amorphous In-Ga-Zn oxide (In:Ga:Zn = 1:4:1), Zn atom (bonded to 4 O; 3.58 Å from the defect) at an O vacancy holding one H (charge +1; as H on metal; the missing O was bonded to 1 In, 1 Ga and 1 Zn; nearest metals Ga at 1.9 Å, In at 2.1 Å, Zn at 2.2 Å, Ga at 3.5 Å and Zn at 3.6 Å); DFT (r2SCAN) (remark: such values missed their lab check; a learned potential made the glass; the sign means little, as η is near 1); QCC C_Q for Zn-67 -21.8 MHz; quadrupole asymmetry parameter η 0.94
amorphous GaZnO_x (Ga/Zn = 2/1), Zn atom (bonded to 4 O; 3.73 Å from the defect) at interstitial H (charge -1; as H on metal; nearest metals Ga at 1.6 Å, Ga at 2.7 Å, Zn at 2.8 Å, Zn at 3.0 Å and Ga at 3.0 Å); HSE06 on r2SCAN geometries (remark: such values missed their lab check; a learned potential made the glass; usually not the lowest form at this charge; includes a lasting rearrangement of the glass); QCC C_Q for Zn-67 23.4 MHz
a-In–Ga–Zn–O with cation ratio In:Ga:Zn = 5:1:6, Zn atom (bonded to 4 O; 3.57 Å from the defect) at an O vacancy holding two H (charge 0; as one H on metal and a hydroxyl; the missing O was bonded to 2 In and 1 Ga; nearest metals Ga at 1.9 Å, In at 2.3 Å, In at 2.5 Å, Zn at 3.2 Å and Zn at 3.8 Å); DFT (r2SCAN) (remark: such values missed their lab check; a learned potential made the glass; it may ionize in a larger cell); QCC C_Q for Zn-67 -19.0 MHz; quadrupole asymmetry parameter η 0.13
amorphous GaZnO_x (Ga/Zn = 1/1), Zn atom (bonded to 4 O; 2.22 Å from the defect) at interstitial H (charge +1; as a hydroxyl; nearest metals Zn at 2.2 Å, Ga at 2.3 Å, Zn at 2.4 Å, Zn at 2.6 Å and Ga at 2.6 Å); LAK on r2SCAN geometries (remark: such values missed their lab check; a learned potential made the glass; the sign means little, as η is near 1); QCC C_Q for Zn-67 18.3 MHz
a-In–Ga–Zn–O with cation ratio In:Ga:Zn = 1:1:2, Zn atom (bonded to 4 O; 2.41 Å from the defect) at an O vacancy with one H 2.4 Å away (charge -1; as H on metal; the missing O was bonded to 1 In, 1 Ga and 2 Zn; the metals nearest to the vacant site are Zn at 1.5 Å, Zn at 1.6 Å, In at 2.0 Å, Ga at 3.0 Å and Ga at 3.6 Å); HSE06 on r2SCAN geometries (remark: such values missed their lab check; a learned potential made the glass; it may ionize in a larger cell; metals trap two of the electrons, and in HSE06 such forms are almost never as stable as charge +1; includes a lasting rearrangement of the glass); QCC C_Q for Zn-67 -21.0 MHz
amorphous InZnO_x (In/Zn = 1/3), Zn atom (bonded to 4 O at 1.94 to 2.02 Å), defect-free, quenched sample 6; LAK on r2SCAN geometries (remark: such values missed their lab check; a learned potential made the glass); QCC C_Q for Zn-67 -13.2 MHz
amorphous In-Ga-Zn oxide (In:Ga:Zn = 2:1:1), Zn atom (bonded to 4 O; to 5 O without the defect; 1.88 Å from the defect) at an O vacancy (charge +2; the missing O was bonded to 2 Ga and 1 Zn; nearest metals Ga at 1.8 Å, Zn at 1.9 Å, Ga at 2.7 Å, Ga at 2.7 Å and Ga at 3.4 Å); LAK on r2SCAN geometries (remark: such values missed their lab check; a learned potential made the glass; the sign means little, as η is near 1); QCC C_Q for Zn-67 43.0 MHz
a-In–Ga–Zn–O with cation ratio In:Ga:Zn = 2:1:3, Zn atom (bonded to 4 O at 1.92 to 2.10 Å), defect-free, quenched sample 3; r2SCAN with semicore states (remark: such values missed their lab check; a learned potential made the glass); QCC C_Q for Zn-67 -26.6 MHz